Simulation summary

Calculations on the reactant complex of the gas-phase silylation Ru(Me-amd)2(CO)2 + SiH2Cl2 → Ru(Me-amd)(SiHCl2)(CO)2 + HMe-amd (singlet; HMe-amd: N,N'-dimethylacetamidine, Me-amd: N,N'-dimethylacetamidinate) with ωB97X-D3(BJ) yield a Ru-N distance (bond that the reaction breaks) of 2.09 Å, a Ru-N Mayer bond order (bond that the reaction breaks) of 0.83, a H-Si distance (bond that the reaction breaks) of 1.47 Å, a H-Si Mayer bond order (bond that the reaction breaks) of 0.91, a Ru-Si distance (bond that the reaction forms) of 3.67 Å and a Ru-Si Mayer bond order (bond that the reaction forms) of 0.00. With ωB97X-D3(BJ), we obtain for the gas-phase protolysis Ru(Me-amd)2(CO)2 + HCl → Ru(Me-amd)Cl(CO)2 + HMe-amd (HMe-amd: N,N'-dimethylacetamidine, Me-amd: N,N'-dimethylacetamidinate) a Ru-N distance (reacting bond in the first reactant) of 2.09 Å, a Ru-N Mayer bond order (reacting bond in the first reactant) of 1.02, a Hirshfeld charge on the Ru in the first reactant of 0.42 e, a H-Cl distance (reacting bond in the second reactant) of 1.28 Å and a H-Cl Mayer bond order (reacting bond in the second reactant) of 0.99.